First-principles data

[r2SCAN] Sr₂RhZn [R3m, #160] (remark: doubtful): average band velocity magnitude at EF = 4.362 10⁵ m/s
[AM05] YCu₂Ge₂ [I4/mmm, #139]: volume per atom = 16.4 A^3/atom
[PBEsol] Pb₃MgSeTe₃ [Amm2, #38]: directional harmonic mean hole mass ⟨1/mh*⟩⁻¹ = 0.102 m₀, Voigt–Reuss–Hill shear modulus = 20.74 GPa, aggregate Young's modulus Y (VRH) = 52.70 GPa, VRH Poisson's ratio = 0.271, longitudinal acoustic velocity (polycrystalline average) = 2.968 km s⁻¹
[PBEsol] Zn₂Si₂PAs₃ [C2, #5]: E_f = -0.21 eV atom⁻¹
[PBEsol] RbNaLi₂Se₂ [P4mm, #99], in the RbNaLi₂S₂ lattice: mean nearest-neighbor separation = 2.709 Å, mean distance between the selenium site and the 4 closest atoms = 2.534 Å
[r2SCAN] wurtzite ZnTe: minimum optical phonon frequency ω_min at the Γ point (imaginary modes negative) = 42.69 cm-1, mean clamped-ion dielectric constant = 7.648, orientationally averaged refractive index in the long-wavelength limit = 2.765 [observed: ZnTe (F-43m): electronic permittivity = 7.4, refractive index = 3.1 (300 K, near band gap, long-wavelength side)]
[PBEsol] AgCuZnSiTe₃Se [P1, #1]: directional harmonic mean hole mass ⟨1/mh*⟩⁻¹ = 0.162 m₀, Voigt–Reuss–Hill shear modulus = 21.94 GPa, aggregate Young's modulus Y (VRH) = 58.32 GPa, highest zone-center phonon frequency of the computed cell = 343.6 cm-1, ΔH_mix relative to AgCuZnSiSe₄ (I-4) and AgCuZnSiTe₄ (I-4) = 9.437 meV/atom, VRH Poisson's ratio = 0.329
[optB88-vdW] PdAu2Sn4 [R-3m], +1% uniaxial strain along [0001]: volume per atom = 24.9 A^3/atom